According to GGA-PBEsol, Hf3TiGe2 [Fmm2] has a ΔEf of -0.68 eV/atom.
According to r²SCAN, AuGaS2 [Cc] has a ΔEf of -0.53 eV/atom.
At the GGA-PBEsol level, Sc2Zn4AlGa3 [C222] shows a ΔEf of -0.30 eV/atom.
At the AM05 level, Cu2ZnIn2Se5 [Cm] (remark: doubtful: it includes the strain energy of another functional's geometry) shows a ΔEf of -0.40 eV/atom.
According to vdW-DF3-opt1, Mg2CdZnSe4 [Cm] has a ΔEf of -0.93 eV/atom.
According to TM, LaCuP [P63/mmc] has a ΔEf of -1.04 eV/atom.
According to r2SCAN+rVV10, KCo2As2 [I4/mmm] has a ΔEf of -0.38 eV/atom.
According to DFT-LDA, Au2GeSe3 [Cc] has a ΔEf of -0.06 eV/atom.
At the r²SCAN level, CdHgS2 [Pmc21] shows a ΔEf of -0.52 eV/atom.
According to PBEsol+SOC, CuAg [P-3m1] (remark: doubtful: it includes the strain energy of another functional's geometry) has a ΔEf of 0.11 eV/atom.
At the SCAN level, NaAlSe2 [C2] (remark: doubtful: it includes the strain energy of another functional's geometry) shows a ΔEf of -1.15 eV/atom.
According to MS-B86bl, Y6Al2C [Fm-3m] has a ΔEf of -0.36 eV/atom.
According to BEEF-vdW, HfZr2MoN4 [Pmmm] has a ΔEf of -1.29 eV/atom.
According to r²SCAN, B2S3 [Cmc21] has a ΔEf of -0.44 eV/atom. Experiment gives B2S3 (phase not stated) a formation enthalpy of -240.6 kJ/mol (298 K).
According to OFR2, NiCuAl2 [P3m1] has a ΔEf of -0.10 eV/atom.
According to MS2, BaBiSe3 [Imma] (remark: doubtful: it includes the strain energy of another functional's geometry) has a ΔEf of -0.91 eV/atom.